Calculated properties

orthorhombic Ba<sub>3</sub>In<sub>4</sub>Sn<sub>4</sub> [Immm, #71], (121) surface, In termination above Sn | DFT (r2SCAN) | shift of the outer In atoms toward the vacuum, relative to the slab midplane: 0.04 Å
TaNb11 [Immm], (100) surface, ending in TaNb11 over TaNb11 | DFT (r2SCAN) | shift of the outer Nb atoms toward the vacuum, relative to the slab midplane: -0.10 Å | shift of the outer Ta atoms toward the vacuum, relative to the slab midplane: -0.13 Å
zinc-blende GaP [F-43m, #216], N atom occupying a P lattice site adjacent to a Te atom occupying a P lattice site | hybrid DFT (HSE06) | total magnetic moment in charge state +1: 0 Bohr magnetons
tetragonal MgPd<sub>5</sub>Te [P4/mmm, #123], (101) surface, Pd termination above Pd and MgTe | DFT (r2SCAN) | electron work function: 4.51 eV